Calculated properties

According to DFT-HSE06, the W_Hf–Zr_Hf complex in monoclinic hafnium(IV) oxide (P21/c, no. 14) (charge +1, spin 1/2, about C1 symmetry, nucleus: W with 7 O at 1.91 to 2.21 Å, part of the defect and with the most spin) (remark: transition-metal guests' couplings missed their lab check; much of the isotropic part may be the PAW potential's error; the PAW potential made test molecules' isotropic parts too large; the orbital term is left out, and may be large; the isotropic part lacks core polarization; in a test radical the isotropic part was over 25% off the all-electron value) has a principal ¹⁸³W hyperfine coupling constant (smallest in magnitude) of -99.7 MHz, a tungsten-183 principal hyperfine parameter (middle by magnitude) of -198 MHz and a tungsten-183 hyperfine interaction tensor eigenvalue of greatest magnitude of -227 MHz.